{"compound": "Ga₄NAs₂P", "space_group": "P3m1", "method": "revTPSS", "calculated energy gap [eV]": 0.00}